First-principles data

Task: estimate the B2GP-PLYP-D3(BJ)//ωB97X-D3(BJ) result for the gas-phase electron-impact dissociative ionization W(O)H2 + e⁻ → WH2⁺ (rearranged) + O + 2e⁻ (remark: not checked against measurements).
Answer: 0 K thermochemical threshold energy 16.09 eV

Task: estimate the CCSD(T)//ωB97X-D3(BJ) result for the gas-phase dissociative electron attachment e⁻ + SiF3(NEtMe) → SiF3⁻ + NEtMe (remark: not checked against measurements).
Answer: 0 K thermochemical threshold energy 2.20 eV

Task: estimate the B2GP-PLYP-D3(BJ)//ωB97X-D3(BJ) result for the gas-phase dissociative electron attachment e⁻ + TiCl3(acac) → TiCl3⁻ + acac (acac: acetylacetonato) (remark: not checked against measurements).
Answer: 0 K thermochemical threshold energy 2.11 eV

Task: estimate the PBE0-D3(BJ)//ωB97X-D3(BJ) result for the gas-phase dissociative electron attachment e⁻ + SiH2(OMe)2 → SiH2(OMe) + OCH3⁻ (remark: not checked against measurements).
Answer: 0 K thermochemical threshold energy 3.35 eV